Calculated properties

PBE run on W4Nb (010) (Fmmm, orthorhombic), thickness t = 4.5 Å (remark: doubtful: it includes the strain energy of another functional's geometry) finished: surface energy = 3.17 J/m²
PBE run on AlBiTiScO6 (R3, rhombohedral) (remark: doubtful: it includes the strain energy of another functional's geometry) finished: formation energy = -2.63 eV per atom
PBEsol run on Al6NbTi (C2/m, monoclinic), neutral antisite titanium on the aluminum sublattice (next to 8 Al, 3 Nb and 1 Ti), supercell of 24 atoms finished: mean outward shift of the defect site's first shell of neighbours = -0.007 Å, largest shift of a host atom = 0.035 Å
HSE06@PBE run on wurtzite ZnTe (11-20), thickness t = 6.5 Å finished: ionization potential = 5.99 eV [experiment: ZnTe (F-43m): ionisation energy 5.79 eV]